{"compound": "MgCu₂ Laves phase", "system": "P = 5 GPa", "method": "EAM (force field)", "softest optical mode frequency at q = 0 (negative if unstable) [cm⁻¹]": 96.07}
{"compound": "Cu₃In₂GaO₆", "space_group": "No. 164", "method": "DFT (PBEsol)", "softest optical mode frequency at q = 0 (negative if unstable) [cm⁻¹]": 34.87}
{"compound": "CsCl-type RuAl", "system": "under biaxial strain of -3% in the (001) plane", "method": "CHGNet 0.3.0 (machine-learned potential)", "softest optical mode frequency at q = 0 (negative if unstable) [cm⁻¹]": 167.9}
{"compound": "SrHgPBr", "space_group": "No. 25", "system": "+1% axial strain in the [010] direction", "method": "PBE+D3(BJ)", "softest optical mode frequency at q = 0 (negative if unstable) [cm⁻¹]": 39.77}
{"compound": "CuAu-ordered GaAlAs2", "space_group": "P-4m2", "system": "+2% uniaxial strain along [001], other dimensions held", "method": "GFN1-xTB (tight binding)", "softest optical mode frequency at q = 0 (negative if unstable) [cm⁻¹]": 60.21}
{"compound": "Ag₂Ga₂SeTe₃", "space_group": "No. 42", "method": "MACE-MPA-0 (machine-learned potential)", "softest optical mode frequency at q = 0 (negative if unstable) [cm⁻¹]": -61.56}
{"compound": "cubic CsPbF₃", "space_group": "No. 221", "method": "DFT-LDA", "softest optical mode frequency at q = 0 (negative if unstable) [cm⁻¹]": -75.48}
{"compound": "hexagonal WSi2", "space_group": "P6222", "method": "SevenNet-l3i5 (machine-learned potential)", "softest optical mode frequency at q = 0 (negative if unstable) [cm⁻¹]": 86.94}